Task: estimate the DD-r2SCAN result for Y on Hf's site next to Y on Hf's site in HfO2 (space group Pca21) (in its lowest form at each charge) (remark: the pair may not be bound; its two charges lie on unlike sites or axes; not checked against measurements).
Answer: (-2/0) charge transition level above the VBM 1.08 eV, dε(0/-2)/dP, referenced to the VBM -9 meV/GPa and ∂(E_CBM − ε(0/-2))/∂P 20 meV/GPa

Task: estimate the r²SCAN result for the S–C complex (SN–CN) in w-aluminum nitride (in its lowest form at each charge) (remark: the pair may not be bound; one charge would lose its carrier to a band; not checked against measurements).
Answer: (+1/+2) charge transition level above the VBM -0.27 eV, dε(+2/+1)/dP, referenced to the VBM 9 meV/GPa and ∂(E_CBM − ε(+2/+1))/∂P 33 meV/GPa

Task: estimate the r²SCAN result for a C-on-La substitution (CLa) in hexagonal lanthana (net spin 2 μB at charge -3 and 1 μB at charge -4) (remark: the same atoms are lower as another defect; this method missed its lab check).
Answer: (-4/-3) charge transition level above the VBM 3.55 eV and (-4/-3) charge transition level below the CBM 0.68 eV

Task: estimate the DD-r2SCAN result for the H–Ti complex (Hᵢ–Ti_Si) in 4H-silicon carbide (space group #186) (on the quasi-cubic site of Si, net spin 1 μB at charge 0 and 0 μB at charge -1, in a metastable form at charge 0) (remark: one charge is never the lowest (negative U)).
Answer: (-1/0) charge transition level above the VBM 0.85 eV and (-1/0) charge transition level below the CBM 2.65 eV

Task: estimate the HSE result for an adatom of Al on free-standing monolayer GaTe (remark: the same atoms are lower as another defect; such values missed their lab check).
Answer: (0/+1) charge transition level above the VBM 1.63 eV, (0/+1) charge transition level below the CBM 0.54 eV and (+1/0) transition level referenced to vacuum -4.10 eV

Q: What does r²SCAN give for a Ga-on-P substitution (GaP) in zinc-blende indium(III) phosphide (space group #216) (in its lowest form at each charge) (remark: the spin is unsure)?
A: The (-1/0) charge transition level above the VBM is 0.56 eV, the dε(0/-1)/dP, referenced to the VBM is -1 meV/GPa and the ∂(E_CBM − ε(0/-1))/∂P is 87 meV/GPa.

Q: What does HSE give for a Zr-on-Al substitution (ZrAl) in normal spinel magnesium aluminum oxide (remark: less sure for a partly filled d or f shell; the host's gap may be too narrow; this method missed its lab check)?
A: The (0/+1) charge transition level above the VBM is 5.73 eV, the (0/+1) charge transition level below the CBM is 1.45 eV, the (-1/0) charge transition level above the VBM is 6.69 eV and the (-1/0) charge transition level below the CBM is 0.49 eV.

Task: estimate the DD-r2SCAN result for the O–N complex (ON–NO) in sinoite (disilicon dinitride oxide) (in its lowest form at each charge) (remark: its two charges lie on unlike sites or axes; not checked against measurements).
Answer: (0/+1) charge transition level above the VBM 2.07 eV, dε(+1/0)/dP, referenced to the VBM 7 meV/GPa and ∂(E_CBM − ε(+1/0))/∂P 56 meV/GPa

Task: estimate the HISS result for a Ta-on-Al substitution (TaAl) in sapphire (aluminum oxide) (net spin 1 μB at charge -3 and 0 μB at charge -4, in a metastable form at charge -3) (remark: one charge is never the lowest (negative U); an unsure charge correction; this method missed its lab check).
Answer: (-4/-3) charge transition level above the VBM 7.75 eV and (-4/-3) charge transition level below the CBM 1.69 eV

Q: What does r²SCAN give for the H–vacancy complex (Hᵢ–Vac_O) in ordered Hf₀.₅Zr₀.₅O₂ (space group #7) (on the O site with 1 Hf + 2 Zr neighbours at a mean 2.11 Å, net spin 0 μB at charge +1 and 1 μB at charge 0) (remark: one charge is never the lowest (negative U); this method missed its lab check)?
A: The (0/+1) charge transition level above the VBM is 4.15 eV and the (0/+1) charge transition level below the CBM is 0.32 eV.

Q: What does DD-PBE0 on r2SCAN geometries give for Ti_i in amorphous HfAl₂O₅ (mean over cells' lowest sites) (remark: not checked against measurements; a learned potential made the glass; an electronic state is unsure)?
A: The (0/+3) charge transition level above the VBM is 5.34 eV.

Q: What does dielectric-dependent range-separated hybrid r2SCAN give for C on Te's site beside a vacancy of Te across the layer in free-standing monolayer 2H-MoTe2 (remark: such values missed their lab check)?
A: The (0/+1) charge transition level above the VBM is 0.18 eV, the (0/+1) charge transition level below the CBM is 1.73 eV, the (+1/0) transition level referenced to vacuum is -5.22 eV, the (-1/0) charge transition level above the VBM is 1.38 eV, the (-1/0) charge transition level below the CBM is 0.53 eV and the (0/-1) transition level referenced to vacuum is -4.02 eV.

Task: estimate the HISS result for a Re-on-Ga substitution (ReGa) in β-gallium(III) oxide (space group #12) (on the Ga site with 4 O neighbours at a mean 1.84 Å, net spin 0 μB at charge +4 and 1 μB at charge +3, in a metastable form at charge +3) (remark: this method missed its lab check).
Answer: (+3/+4) charge transition level above the VBM 1.45 eV and (+3/+4) charge transition level below the CBM 3.94 eV

Q: What does HSE give for the vacancy–vacancy complex (VO–VIn) in bixbyite indium(III) oxide (space group #206) (on the In site with 6 O neighbours at a mean 2.19 Å, net spin 1 μB at charge +2 and 0 μB at charge +1) (remark: one charge is never the lowest (negative U))?
A: The (+1/+2) charge transition level above the VBM is 1.61 eV and the (+1/+2) charge transition level below the CBM is 0.99 eV.

Task: estimate the HSE result for a Rh-on-C substitution (RhC) in Si₂CN₄ (silicon carbodiimide nitride) (space group #41) (remark: less sure for a partly filled d or f shell; the carriers may be the host's own; a charge may not be stable; the host's gap may be too narrow).
Answer: (-3/-2) charge transition level above the VBM 4.73 eV and (-3/-2) charge transition level below the CBM 1.05 eV

Q: What does DD-r2SCAN give for Al on Ga's site next to a vacancy of Ga in InGaZnO4 (space group P2/m) (with its cations ordered, net spin 1 μB at charge 0 and 0 μB at charge -1) (remark: one charge is never the lowest (negative U))?
A: The (-1/0) charge transition level above the VBM is 2.46 eV and the (-1/0) charge transition level below the CBM is 1.63 eV.

Q: What does DD-r2SCAN give for the F–F complex (FO–FO) in cubic scandia (in its lowest form at each charge) (remark: not checked against measurements)?
A: The (-1/0) charge transition level above the VBM is 6.00 eV, the dε(0/-1)/dP, referenced to the VBM is 15 meV/GPa and the ∂(E_CBM − ε(0/-1))/∂P is -7 meV/GPa.

Q: What does DD-r2SCAN give for the Zn–Mn complex (ZnGa–MnGa) in wurtzite gallium(III) nitride (space group #186) (in its lowest form at each charge) (remark: not checked against measurements)?
A: The (-1/0) charge transition level above the VBM is 1.53 eV, the dε(0/-1)/dP, referenced to the VBM is 14 meV/GPa and the ∂(E_CBM − ε(0/-1))/∂P is 23 meV/GPa.

Q: What does r²SCAN give for titanium interstitial in hydrogenated silicon nitride glass (SiN:H), 20 at.% hydrogen (mean over cells' lowest sites) (remark: not checked against measurements; the glass is a bond-switching model; inside a band)?
A: The (+3/+4) charge transition level above the VBM is -0.56 eV.

Q: What does HSE give for Br on As's site in Ga7AlAs8 (space group F-43m) (an ordered alloy, on the 16e site with 4 Ga neighbours at a mean 2.46 Å) (remark: spin-orbit coupling matters here, and is left out; a less sure level; may be too deep)?
A: The (+1/+2) charge transition level above the VBM is 1.36 eV and the (+1/+2) charge transition level below the CBM is 0.13 eV.

Q: What does r2SCAN+rVV10 on r2SCAN geometries give for Co_i in amorphous TiSi₂O₆ (mean over cells' lowest sites) (remark: not checked against measurements; a learned potential made the glass; charge or spin leaves the guest in some cells)?
A: The (+1/+2) charge transition level above the VBM is 2.36 eV and the (0/+1) charge transition level above the VBM is 3.20 eV.

Task: estimate the DD-RSH-CAM result for a B-on-Te substitution (BTe) in rhombohedral bismuth(III) telluride (on the 6c site with 3 Bi + 2 Te neighbours at a mean 3.36 Å) (remark: spin-orbit coupling matters here, and is left out; a charge may not be stable; an unsure finite-size correction; this method missed its lab check).
Answer: (+4/+5) charge transition level above the VBM 0.26 eV and (+4/+5) charge transition level below the CBM 0.43 eV

Q: What does HSE give for Ta on Ga's site in zinc-blende GaP (space group F-43m) (in its lowest form at each charge) (remark: not checked against measurements)?
A: The (0/+1) charge transition level above the VBM is 0.81 eV, the dε(+1/0)/dP, referenced to the VBM is -8 meV/GPa and the ∂(E_CBM − ε(+1/0))/∂P is -12 meV/GPa.

Q: What does rev-vdW-DF2 give for W interstitial inside the layer of free-standing monolayer 2H-MoS₂ (remark: the same atoms are lower as another defect; such values missed their lab check)?
A: The (0/+1) charge transition level above the VBM is 0.12 eV, the (0/+1) charge transition level below the CBM is 1.60 eV, the (+1/0) transition level referenced to vacuum is -6.04 eV, the (-1/0) charge transition level above the VBM is 2.02 eV, the (-1/0) charge transition level below the CBM is -0.30 eV and the (0/-1) transition level referenced to vacuum is -4.14 eV.